r2SCAN meta-GGA gives RuAl (space group Pm-3m) (under a constant hydrostatic pressure of 8 GPa, in tension along [111], other stresses relaxed, stress and strain counted from the hydrostatic state) (remark: run without spin, though a magnetic state lies lower at the highest stress; past the first instability in r2SCAN) a shortest Ru–Al bond length at peak stress among bonds present in the unstrained crystal of 2.51 Å, a max. Ru-Al interatomic distance at max. stress (zero-strain neighbor list) of 3.00 Å, a min. Ru-Ru distance at max. stress (neighbors defined at zero strain) of 3.05 Å, a d_max(Ru–Ru) at peak stress over the neighbour pairs of the undeformed lattice of 3.05 Å, a min. Al-Al distance at max. stress (neighbors defined at zero strain) of 3.05 Å and a d_max(Al–Al) at peak stress over the neighbour pairs of the undeformed lattice of 3.05 Å.
r2SCAN meta-GGA predicts that θ-CuAl2 symmetric tilt grain boundary (101)[010] with substitutional Ru on Cu sites (1.08 solute atoms/nm²) (remark: a lower structure of the clean boundary exists) has a shortest Ru–Al interatomic distance of 2.41 Å, a shortest Ru–Cu interatomic distance of 2.50 Å and a change in grain boundary normal expansion with respect to the clean boundary of 0.05 Å.